Compound & System & Functional & Remark & Result \\
\hline
B2H6 adsorbed on 4H-SiC(0001), with one OH on each top Si atom & coverage 1.02 per nm², intact & r2SCAN+rVV10 & an idealized termination & deformation energy of the surface 0.01 eV; deformation energy of the adsorbate 0.00 eV; interaction energy of the deformed adsorbate and surface -0.27 eV; nonlocal dispersion term of the adsorption energy -0.17 eV \\
a-InGaZnO$_{4}$ at a low density of 4.75 g/cm³ & nearest metal to an H on metal at interstitial H (charge -1) & HSE06 ΔSCF on r2SCAN geometries & not checked against measurements; a learned potential made the glass; without the cell's charged background, about 0.2 eV higher per unit of positive charge; some sites aren't minima in HSE06; some sites include a lasting rearrangement of the glass; most sites probably have a lower form & core-level In 3d binding-energy shift (relative to its element's mean in the defect-free film, lowest of 10 sites where that is In) -0.68 eV; core-level In 3d binding-energy shift (relative to its element's mean in the defect-free film, highest of 10 sites where that is In) 0.48 eV; core-level In 3d binding-energy shift (relative to its element's mean in the defect-free film, mean over the 6 sites where it's bonded to 4 O and 1 H) -0.27 eV; core-level In 3d binding-energy shift (relative to its element's mean in the defect-free film, mean over the 3 sites where it's bonded to 5 O and 1 H) -0.13 eV \\
bcc Mo(110) / 1 atomic plane of bcc Ta(110) / bcc Mo(110) junction & bottom-up layer order, up to 3.1% applied strain, close-packed rows parallel & r²SCAN & an idealized interface & net Bader charge per area of the lower Mo -2.2 e/nm²; net Bader charge per area of the Ta 4.5 e/nm²; net Bader charge per area of the upper Mo -2.2 e/nm² \\
amorphous In2O3 & In atom (neighbours O at 2.07, 2.10, 2.13 and 2.22 Å; H at 1.94 Å; nearest metal In at 3.30 Å; 1.94 Å from the defect) at an O vacancy holding two H (charge +2; as one H on metal and a hydroxyl; the missing O was bonded to 4 In; nearest metals In at 2.0 Å, In at 2.1 Å, In at 2.7 Å, In at 2.8 Å and In at 3.8 Å) & HSE06 on r2SCAN geometries & such values missed their lab check, which had only other elements; a learned potential made the glass & quadrupole coupling C_Q of ¹¹⁵In 264 MHz; field-gradient asymmetry η 0.72 \\
surface reaction SiH$_{3}$CH$_{3}$(a) → SiH$_{2}$CH$_{3}$(a) + H(a) on the Si termination of TiSi(210) (unit cell axes b < c < a) & - & r2SCAN+rVV10//rev-vdW-DF2 & not checked against measurements & reaction energy (each species adsorbed separately) -0.18 eV \\
TiN(111) with a full monolayer of O at the next-layer N lattice sites and 1/3 ML H bonded to O & reaction pyridine → C5H4N* + H* (by C-H scission), surface cell area 0.93 nm² & r2SCAN+rVV10 & not checked against measurements & reaction energy (from the separated reactants to the adsorbed products) 1.04 eV \\
gas-phase ion-pair formation e⁻ + YMeCl2 → YMeCl⁺ + Cl⁻ + e⁻ & - & r2SCAN-D4//ωB97X-D3(BJ) & not checked against measurements & thermochemical threshold energy at 0 K 7.86 eV \\
charge-compensated Mg-doped tetragonal Hf$_{0.5}$Zr$_{0.5}$O$_{2}$ (P42/nmc) with Mg on 3.12% of cation sites and vacancies on 1.56% of O sites & ε$_{xx}$ = ε$_{yy}$ = 0% referred to the polar phase's (111) plane, this phase's own lowest-energy orientation, one SQS realization, Zr$_{16}$Hf$_{15}$MgO$_{63}$ & r2SCAN+rVV10 & - & density 8.079 g/cm³; effective polar phonon frequency 184 cm-1 \\